Simulation summary

At the harmonic transition-state theory on RPBE//rev-vdW-DF2 level, (CH₃)₂NNH₂* → CH₃N(CH₂)NH₂* + H* on Ru(0001) with 1.9 chd per nm² (1.59 nm² cell, chd: 1,3-cyclohexadiene) (remark: any barrier to entering the layer is left out; may be too fast, as any rise to the separated fragments isn't counted) shows a base-10 logarithm of the reaction probability per incident gas molecule at 300 °C, if not blocked by the layer of -13.0.
At the RPBE//r2SCAN+rVV10 level, the reaction In-O-H* + SiH3(NiPr2) → In-O-SiH3* + HNiPr2 (next cycle's ligand exchange; following O-H* + InMe3 → O-InMe2* + CH4 and then O-InMe2* + H2O → O-InMe(OH)* + CH4 and then O-InMe(OH)* + H2O → O-In(OH)2* + CH4; the grafted In is bonded to one O and one OH of the surface) on α-cristobalite SiO2(101) with 4.9 single silanols per nm² (1.63 nm² cell) (remark: r2SCAN+rVV10 missed its lab check on barriers; a barrierless path may exist; a lower path may exist; other bonds change too; the starting surface has a lower form) shows an activation barrier for the reverse reaction, starting from the adsorbed products of 1.57 eV and a maximum rise in energy from any state to a later one on the full reaction and desorption profile of 0.93 eV.